| Compound | System | Method | Remark | Result |
|---|---|---|---|---|
| an interstitial O2 molecule in amorphous InGaZnO4 (cooled at 3 K/ps) | at a site beside a void where it rests at charge 0 as a triplet O2 molecule, with O bonded to Zn at 2.43 Å, and O bonded to no metal, Fermi level at the conduction band minimum, against O2 gas | DD-PBE0 | a learned potential made the glass; not checked against measurements, and a related check on crystals missed; without dispersion; one site in one model; includes a lasting rearrangement of the glass | formation energy (charge 0) 1.09 eV |
| RhCl(PF3) adsorbed on Rh(211) | - | r2SCAN+rVV10//rev-vdW-DF2 | the same calculation in rev-vdW-DF2 missed its lab check; some starts fell apart, so it may be short-lived; the slab's lower magnetic state isn't used | formation energy (against Rh(s), HCl(g), HF(g), PH3(g) and H2(g)) -4.79 eV |
| Mo(CH2CHCH2)3/Mo(110) | - | optB88-vdW//rev-vdW-DF2 | the same calculation in rev-vdW-DF2 missed its lab check | formation energy (against Mo(s), CH4(g) and H2(g)) 5.76 eV |
| CH3C(CH2)N on N-terminated ε-TaN(10-11) | - | r2SCAN+rVV10//rev-vdW-DF2 | the same calculation in rev-vdW-DF2 missed its lab check | formation energy (against CH4(g), NH3(g) and H2(g)) 0.65 eV |
| Co(cyclo[CCHCHCHCH]) adsorbed on Co/Si-terminated CoSi(100) precovered with 15.4 Si per nm² | slab cell with a surface area of 1.17 nm² | r2SCAN+rVV10//rev-vdW-DF2 | the same calculation in rev-vdW-DF2 missed its lab check on clean surfaces; the surface itself rearranges; the slab's lower magnetic state isn't used | formation energy (against Co(s), CH4(g) and H2(g)) 5.24 eV; change in adsorption energy from the clean surface (positive if weaker) -0.69 eV |
| chain-C6 adsorbed on Si-terminated C54-TiSi2(111) | chain-C6: a chain of bare carbon atoms | optB88-vdW//rev-vdW-DF2 | the same calculation in rev-vdW-DF2 missed its lab check; the surface itself rearranges | formation energy (against CH4(g) and H2(g)) 9.84 eV |
| oxygen interstitial (O_i) in amorphous In2O3 | at a site where it rests at charge 0 as a peroxide ion, with O bonded to In at 2.17 Å, In at 2.46 Å, In at 2.46 Å, and O bonded to In at 2.12 Å, In at 2.22 Å, Fermi level at the conduction band minimum, against ½O2 | DD-PBE0 | a learned potential made the glass; not checked against measurements, and a related check on crystals missed; a single hole may be bound too weakly; one site in one model; includes a lasting rearrangement of the glass | formation energy (charge -1) 0.70 eV |
| +2 charge state of a peroxide created by self-trapping of holes in a-In-Zn-O (In-to-Zn ratio of 1 to 5) | on atoms within a few Å of an O site at the top of the valence band, originally bonded to Zn at 1.97 Å, Zn at 1.98 Å, Zn at 2.09 Å, In at 2.10 Å, Fermi level at the conduction band minimum, against the perfect film | HSE06 (relaxed in HSE06) | a learned potential made the glass; not checked against measurements, and a related check on crystals missed; one site in one model | formation energy (charge +2) 2.82 eV |
| SiF2N(CH3)2 adsorbed on Si-terminated tetragonal WSi2(112) | - | RPBE//rev-vdW-DF2 | the same calculation in rev-vdW-DF2 missed its lab check | formation energy (against CH4(g), NH3(g), SiH4(g), HF(g) and H2(g)) -0.92 eV |
| F_i defect in amorphous In-Ga oxide, cation ratio In:Ga = 1:2 | fluoride site at q = -1, F–Ga bond lengths 2.01 and 2.05 Å, Fermi level at the CBM, referenced to ½F2 | HISS | a learned potential made the glass; not checked against measurements; one site in one model | formation energy (charge -1) -3.78 eV |
| O_i defect in amorphous In-Ga oxide, cation ratio In:Ga = 3:1 | peroxide configuration when the defect charge is 0, one O coordinated to In at 2.12 and 2.24 Å, the other to In at 2.20 and 2.28 Å, Fermi energy at the conduction band edge, relative to ½O2 | DFT-HSE06 | a learned potential made the glass; not checked against measurements, and a related check on crystals missed; one site in one model | formation energy (charge 0) 0.99 eV; formation energy (charge -2) 0.03 eV |
| COOH on Si-terminated NbSi2(10-12) | - | rev-vdW-DF2 | this method missed its lab check | formation energy (against H2O(g), CH4(g) and H2(g)) 1.22 eV |
| substitutional F on the O site in amorphous In-Ga-O (In:Ga = 1:1) | oxygen position formerly bound to gallium (1.83 Å) and indium (2.11, 2.16 Å), electron chemical potential at the CBM, atomic references ½F2 and ½O2 | HISS | a learned potential made the glass; not checked against measurements; one site in one model | formation energy (charge +1) -0.10 eV |
| CH3NC(CH2)O/Ru(10-11) | - | rev-vdW-DF2 | this method missed its lab check | formation energy (against CH4(g), H2O(g), NH3(g) and H2(g)) 1.86 eV |
| adsorbed SiN on the Si-terminated (011) surface of MnP-type RhSi (axis convention b < a < c) | - | rev-vdW-DF2 | this method missed its lab check | formation energy (against NH3(g), SiH4(g) and H2(g)) 0.15 eV |
| vacant O site near the boundary between Al2O3 and Al0.25Ga0.75N(0001) | depth 2.7 Å in a-Al2O3 from interface 1 with the Ga face (0001) of Al0.25Ga0.75N, site with 4 Al neighbours, EF = EV(Al0.25Ga0.75N), referenced to isolated O2 molecules | DFT-HSE06 | one site in one model; includes a wider rearrangement of the stack; not checked against measurements | formation energy (charge 0) 5.57 eV |